First-principles data

1. amorphous InGaZnO4 with a low mass density of 5.53 g cm⁻³, O atom (of a hydroxyl; neighbours Zn at 1.96 Å (which has 5 O), In at 2.12 Å (4 O); H at 0.967 Å; 0.97 Å from the defect) at interstitial H (charge -1; as a hydroxyl; nearest metals Zn at 2.4 Å, Ga at 2.5 Å, In at 2.5 Å, In at 2.8 Å and Ga at 3.2 Å): HSE06 ΔSCF on r2SCAN geometries (remark: a learned potential made the glass; metals trap two of the electrons, and in HSE06 such forms are almost never as stable as charge +1; includes a lasting rearrangement of the glass; without the cell's charged background, about 0.2 eV higher per unit of positive charge) O 1s binding energy relative to the average for oxygen in the defect-free film 1.00 eV